DFT results

We ran ωB97M-V//ωB97X-D3(BJ) on gaseous COBr (name: bromooxocarbon) and found that its ΔE_relax (cation, neutral geometry → cation geometry) is -1.89 eV and its energy change on geometry relaxation after vertical electron attachment to the neutral (anion breaks into loosely associated fragments) is -1.36 eV.
When gaseous XeF2 (name: xenon difluoride) is calculated with ωB97M-V//ωB97X-D3(BJ), the ΔE_relax (cation, neutral geometry → cation geometry) is -0.30 eV and the change in anion energy upon geometry optimization from the neutral structure is -1.94 eV.
We ran ωB97M-V//ωB97X-D3(BJ) on gaseous Hf(NH2)2(NMe2)2 (name: diamidobis(dimethylamido)hafnium) and found that its ΔE_relax (cation, neutral geometry → cation geometry) is -0.74 eV.
When gaseous TiEt (name: ethyltitanium) is calculated with ωB97M-V//ωB97X-D3(BJ), the change in cation energy upon geometry optimization from the neutral structure (cation rearranges) is -0.33 eV and the change in anion energy upon geometry optimization from the neutral structure is -0.02 eV.